Computed values

VOCl (vanadium oxymonochloride) in Pmmn, Se_{Cl}, under +1.5% of biaxial strain in the (001) plane, 25% Se by rVV10 => net spin magnetic moment per cell 7 Bohr magnetons
ScIn3N4 in P-43m, C substituting for N, 1 in 16 by DFT-PBEsol => net spin magnetic moment per cell 0.997 Bohr magnetons, max. atomic spin moment ms 0.330 Bohr magnetons
Nb2O5 in Pbam, N substituting for O (site 3 of 3), 1 in 20 by DFT-PBEsol => net spin magnetic moment per cell 1.004 Bohr magnetons, max. atomic spin moment ms 0.462 Bohr magnetons
Mg₂FeClBr₅ in P3m1, neutral V_{Mg} (next to 6 Br), 36-atom cell by DFT-HSE06 => net spin magnetic moment per cell 16.2 Bohr magnetons, max. atomic spin moment ms 3.962 Bohr magnetons
Cd₂Zn₂SeTe₃ in R3m, As_{Se}, 1 in 4 by DFT-PBE (remark: doubtful) => net spin magnetic moment per cell 0.284 Bohr magnetons, max. atomic spin moment ms 0.032 Bohr magnetons
B₂PSb in P3m1, neutral Pᵢ, 36-atom cell by DFT-PBE (remark: doubtful: the moment doesn't fit the electron count, so bands are partly filled on this k-mesh) => net spin magnetic moment per cell 0.852 Bohr magnetons, max. atomic spin moment ms 0.180 Bohr magnetons
GaAlAs₂ in P3m1, neutral V_{As} (next to 1 Al and 3 Ga), under +2.4% of biaxial strain in the (0001) plane, 32-atom cell by PBEsol+D3 (remark: doubtful) => net spin magnetic moment per cell 0.326 Bohr magnetons, max. atomic spin moment ms 0.072 Bohr magnetons
InMnO₃ in P6₃/mmc, Sn_{Mn}, 12.5% Sn by DFT-HSE06 (remark: not the ground state) => net spin magnetic moment per cell 29 Bohr magnetons, max. atomic spin moment ms 3.514 Bohr magnetons
Sn₂TiGeSe₈ in P4̄, Ga_{Sn}, 1 in 4 by DFT-PBE => net spin magnetic moment per cell 0.990 Bohr magnetons, max. atomic spin moment ms 0.115 Bohr magnetons
rhombohedral barium metatitanate, N_{O}, 16.7% N by DFT-r2SCAN => net spin magnetic moment per cell 1 Bohr magnetons, max. atomic spin moment ms 0.325 Bohr magnetons
WMoSe₄ in Pmmn, neutral V_{W}, 24-atom cell by vdW-DF2 => net spin magnetic moment per cell 0.001 Bohr magnetons, max. atomic spin moment ms 0.000 Bohr magnetons
Mg₃ZnO₄ in R3̄m, neutral V_{Mg} (site 1 of 2), 32-atom cell by WC (remark: doubtful: the moment doesn't fit the electron count, so bands are partly filled on this k-mesh) => net spin magnetic moment per cell 1.26 Bohr magnetons, max. atomic spin moment ms 0.277 Bohr magnetons
MnBi₂Te₄, neutral V_{Te} (next to 3 Mn) in a sheet, 28-atom cell by DFT-PBEsol (remark: doubtful: the moment doesn't fit the electron count, so bands are partly filled on this k-mesh) => net spin magnetic moment per cell 19.56 Bohr magnetons, max. atomic spin moment ms 4.021 Bohr magnetons
scheelite-type CaZnF₄, neutral V_{F}, 24-atom cell by DFT (LDA) => net spin magnetic moment per cell 0.965 Bohr magnetons, max. atomic spin moment ms 0.285 Bohr magnetons
MgZnSi₂N₄ in P2₁, neutral V_{N} (site 4 of 4), 32-atom cell by r²SCAN+D4 => net spin magnetic moment per cell 1 Bohr magnetons, max. atomic spin moment ms 0.155 Bohr magnetons
CrOCl (chromium(III) oxide chloride), neutral V_{Cl} in a sheet, 24-atom cell by DFT (LDA) => net spin magnetic moment per cell 25 Bohr magnetons, max. atomic spin moment ms 3.087 Bohr magnetons
CaSrF₄ in R3̄m, La_{Ca}, 1 in 4 by DFT-PBEsol (remark: doubtful) => net spin magnetic moment per cell 0.234 Bohr magnetons, max. atomic spin moment ms 0.124 Bohr magnetons
InGaTe₂, Cd_{Ga} in a sheet, 1 in 9 by HSE06@PBE (remark: doubtful) => net spin magnetic moment per cell 0.990 Bohr magnetons
Co4GeSi3 in R3, neutral Si vacancy, 32-atom cell by DFT-PBEsol (remark: doubtful: the moment doesn't fit the electron count, so bands are partly filled on this k-mesh) => net spin magnetic moment per cell 2.67 Bohr magnetons, max. atomic spin moment ms 0.269 Bohr magnetons
Mo4SSeTe6 in P3m1, neutral Mo vacancy (site 2 of 4), 36-atom cell by DFT (LDA) => net spin magnetic moment per cell 0.000 Bohr magnetons, max. atomic spin moment ms 0.000 Bohr magnetons
Sn₃N₄ (tritin tetranitride) in I4₁/amd, Ga_{Sn} (4-fold site), 1 in 12 by DFT-PBEsol => net spin magnetic moment per cell 0.979 Bohr magnetons, max. atomic spin moment ms 0.139 Bohr magnetons
HfZrO₄ (hafnium zirconate) in Pc, neutral V_{Zr}, 24-atom cell by DFT (LDA) (remark: doubtful: the moment doesn't fit the electron count, so bands are partly filled on this k-mesh) => net spin magnetic moment per cell 2.585 Bohr magnetons, max. atomic spin moment ms 0.470 Bohr magnetons
Ge₂SiN₄ in Pm, neutral V_{N} (site 5 of 8), 28-atom cell by DFT-PBEsol (remark: doubtful) => net spin magnetic moment per cell 0.500 Bohr magnetons, max. atomic spin moment ms 0.060 Bohr magnetons
2H-moly disulfide in P6₃/mmc, Fe_{Mo}, 1 in 8 by DFT-PBEsol => net spin magnetic moment per cell 2 Bohr magnetons, max. atomic spin moment ms 1.898 Bohr magnetons